Calculations on KBa4Mg2Al3Bi [#187] with DFT (r2SCAN) yield a volume of 35.4 Å³/atom.
With r²SCAN+rVV10, we obtain for wurtzite-derived Zn2SbN3 [Cmc21] a volume of 12.8 Å³/atom.
With DD-r²SCANH with spin-orbit coupling, we obtain for RbBrO3 [#160] an excess of the least direct gap over the band gap by DD-r2SCANH of 0.00 eV.
With hybrid DFT (HSE06), we obtain for Fe2Se3 [Cc] a calculated least direct gap of 1.70 eV.
With DFT (r2SCAN), we obtain for HfTa2B2C [Cmmm] a density of 13.44 g/cm³, an energy above competing phases of 81 meV/atom and a states at Fermi level of 0.20 per eV per atom.
With r²SCAN+rVV10, averaged at 300 K, we obtain for KMnOBr2 [#127] a mean hole mass of 1.30 mₑ.
With DFT (r2SCAN), we obtain for LiBH4 [#9] a largest longitudinal piezoelectric stress coefficient of 0.54 C/m², a largest transverse coefficient e31,f of a clamped film of 0.38 C/m² and a largest harvesting figure e31,f²/ε of 1.4 GPa.
With DFT (r2SCAN), we obtain for MgRhTe [#216] a logarithmic mean energy of the phonons that couple of 12.2 meV, a London penetration depth without defects in r2SCAN of 47 nm, a coherence length without defects in r2SCAN of 993 nm and a product of λ and the phonons' mean square energy in r2SCAN of 106 meV².
With r²SCAN+rVV10, we obtain for Cs2Te3 [Cmc21] a static dielectric constant of 10.4.
With DFT (r2SCAN), we obtain for Cs2BiReO6 [#15] a net magnetic moment of 0.00 μB/atom.
With DFT (r2SCAN), we obtain for Zr3C2 [#12] a volume of 15.7 Å³/atom.
With derived from r²SCAN+U and from harmonic phonons (PBEsol), we obtain for Ni3CoO6 [R3] a harmonic heat capacity per volume at 298 K by PBEsol of 3.38 MJ/(m³·K).